Crystal, Space group, Functional, Result
ScGaAl2N4, P-42m, SCAN+rVV10, directionally averaged hole effective mass (harmonic mean) 2.265 m0
ZnGa2Te2Se2, C2, PBEsol+U+D3(BJ)-ATM, directionally averaged hole effective mass (harmonic mean) 0.189 m0; Voigt–Reuss–Hill shear modulus 24.83 GPa; polycrystalline Young's modulus (Hill) 62.61 GPa; highest Gamma-point phonon wavenumber of the calculated cell 239.9 cm^-1; Poisson's ratio (Voigt–Reuss–Hill average) 0.261; longitudinal acoustic velocity (polycrystalline average) 3.663 km/s
SrZnSi2N4, I-4, DFT-r2SCAN, directionally averaged hole effective mass (harmonic mean) 1.700 m0
Hf3ZrO8, P2/m, mBJ, directionally averaged hole effective mass (harmonic mean) 2.215 m0